{"compound": "InSb₃", "space_group": "Amm2, orthorhombic", "method": "r2SCAN+rVV10", "centre of gravity of the occupied Sb 5p states with respect to the Fermi energy [eV]": -2.93}